Calculated properties

Ti2ReIr2CoAl2 (P-4m2, no. 115); PBEsol (remark: without LO-TO splitting); top optical phonon: 387 cm⁻¹
Ag2HgGeSeTe3 (Aem2), Cm order with 42% unlike pairs; PET-OMat-S (machine-learned potential); bulk modulus: 39 GPa